Calculated properties

At the r²SCAN level, HO₃RbTe [P1̄, no. 2] shows a magnetization M of 0.00 μB per atom. At the PBEsol level, Ba₄Pd₃Si₅ [R3, no. 146] shows a magnetization M of 0.00 μB per atom. At the optB88-vdW level, SbI2Cl [Immm] shows a magnetization M of 0.00 μB per atom. At the r²SCAN level, AlLaPbS₄ [P2₁, no. 4] shows a magnetization M of 0.00 μB per atom.